Calculated properties

Crystal, Theory, Remark, Result
the reaction CCN* → CN* + C* on Ru(10-15), harmonic transition-state theory on RPBE//rev-vdW-DF2, -, "log10 of the rate constant of the forward reaction in s⁻¹ at 200 °C 2.5; log10 of the rate constant of the forward reaction in s⁻¹ at 300 °C 4.3; log10 of the rate constant of the forward reaction in s⁻¹ at 400 °C 5.6; log10 of the site-normalized backward rate constant in s⁻¹ at unit coverages, 300 °C -1.7"
"conversion of surface-bound cyclo[C(C)CHCHCHCH] to cyclo[C(C)CCHCHCH] by O adatoms, with OH* as co-product, on Rh(111)", harmonic transition-state theory on r²SCAN+rVV10//rev-vdW-DF2, the same calculation in rev-vdW-DF2 missed its lab check on barriers; the slab's lower magnetic state isn't used, "log10 of the forward rate coefficient in s⁻¹ per surface site at 200 °C, for unit coverages of the reactants -4.7; log10 of the forward rate coefficient in s⁻¹ per surface site at 300 °C, for unit coverages of the reactants -1.5; log10 of the forward rate coefficient in s⁻¹ per surface site at 400 °C, for unit coverages of the reactants 0.7; log10 of the site-normalized backward rate constant in s⁻¹ at unit coverages, 300 °C 5.2"